Calculated properties

hydrogen-terminated silicon (110) with one Si-H bond per top-layer atom, etch step (*Si)SiF3 + HF(g) + HF(g) → *SiH + HF(g) + SiF4(g) (HF breaking the last Si-Si back bond, with a second HF as the proton's relay; once the site has reacted with 2 HF), 1.25 nm² cell / HSE06-D3(BJ)//r2SCAN+rVV10 with a CCSD(T) cluster correction (remark: r2SCAN+rVV10 missed its lab check on barriers; may include the relief of strain in an etched pit) / ΔE‡_rev (from an intermediate): 4.75 eV